Simulation summary

crystal  functional  remark  result
Mo monomer on W(110) with a quarter of the first-layer atoms replaced by Zr  transition-state theory on PBEsol with r2SCAN+rVV10's prefactor  not checked against measurements; the added element's arrangement is assumed  rate per path of hopping in the easiest direction (25 °C) 3.3e-24 s⁻¹; rate per path of hopping in the easiest direction (100 °C) 7.1e-17 s⁻¹; rate per path of hopping in the easiest direction (250 °C) 1.6e-08 s⁻¹; rate per path of hopping in the easiest direction (400 °C) 0.00070 s⁻¹
the gas-phase dissociative ionization e⁻ + SiF2ClBr → SiF2Br + Cl⁺ + 2 e⁻  PBE0-D3(BJ)//ωB97X-D3(BJ)  not checked against measurements  thermochemical threshold energy at 0 K 17.71 eV